Computed values

An O atom (bonded to 3 In and 1 Zn; 3.07 Å from the defect) at an O vacancy holding two H (charge +2; as one H on metal and a hydroxyl; the missing O was bonded to 2 In and 2 Zn; nearest metals Zn at 1.7 Å, Zn at 1.9 Å, In at 2.9 Å, In at 3.4 Å and Ga at 3.5 Å) in amorphous InGaZnO4 quenched at 270 K/ps was studied in DFT (r2SCAN) (remark: not checked against measurements; a learned potential made the glass; includes a lasting rearrangement of the glass; without the cell's charged background, about 0.2 eV higher per unit of positive charge; with the core hole its sign may differ), where its initial-state ΔBE(O 1s) vs. the O mean in the defect-free film equals -0.08 eV and its O 1s binding energy shift without final-state effects, relative to the same atom in the absence of the defect equals -0.25 eV.